Computed values

We ran r2SCAN meta-GGA on TiZn₂Ga (P4/mmm) and found that its density of states N(E) averaged over approximately EF ± 0.2 eV is 0.348 states/eV per atom, its average Fermi velocity is 5.565 10⁵ m/s, its direction-averaged Drude plasma frequency is 4.737 eV, its intraband plasma frequency ωp (E ∥ ab) is 4.930 eV, its c-axis unscreened plasma energy is 4.324 eV and its ρ × λ (directional average) is 14.61 10⁻¹⁶ Ω m².
We ran r2SCAN+D3(BJ) on Hf₃Zr₂S₆Se₄ (P3m1) (pressure: 1 GPa) (remark: without LO-TO splitting) and found that its highest optical phonon frequency at Γ is 349 1/cm.
We ran HSE06 hybrid DFT on V₃Se (Pm3̄n) and found that its lowest optical phonon frequency at Γ (imaginary shown as negative) is 157.5 1/cm.
When AsSeCl (P3m1) is calculated with DFT-LDA (remark: without LO-TO splitting), the highest optical phonon frequency at Γ is 281 1/cm.
We ran PET-OMat-S (machine-learned potential) on ScZr2MgN (P4/mmm) (+1.6% biaxial strain in the (001) plane) (remark: without LO-TO splitting) and found that its highest optical phonon frequency at Γ is 519 1/cm.
We ran r2SCAN meta-GGA on Li₂Cu (P4/mmm) and found that its mass per unit volume is 2.975 g/cc, its ⟨dNN⟩ is 2.625 angstrom, its lattice constant a is 2.625 angstrom, its c lattice constant is 12.54 angstrom and its mean distance between the lithium site and the 12 closest atoms is 2.798 angstrom.
We ran r2SCAN meta-GGA on CsI₂ (C2/m) ((100) plane strained biaxially by -2%) (remark: without LO-TO splitting) and found that its highest optical phonon frequency at Γ is 156 1/cm.
We ran PET-OMat-S (machine-learned potential) on NiAlSb (F4̄3m) and found that its lowest optical phonon frequency at Γ (imaginary shown as negative) is 194.2 1/cm.
When YNi₃Al₄ (Im3̄m) is calculated with HSE06 hybrid DFT, the calculated band gap is 0.00 eV.
We ran optPBE-vdW on Sr₂HFCl₂ (P4̄m2) (remark: doubtful) and found that its directionally averaged hole effective mass (harmonic mean) is 2.667 mₑ.
We ran r2SCAN meta-GGA on Ga₃SbN₃As (P3m1) (constrained to the Ga₃AlN₃As lattice) and found that its ⟨dNN⟩ is 2.084 angstrom and its average Sb-site bond length (first coordination sphere) is 2.547 angstrom.
We ran r2SCAN meta-GGA on Zr₃TiAg₂Cu₂ (I4mm) and found that its ΔHf is -0.09 eV/atom.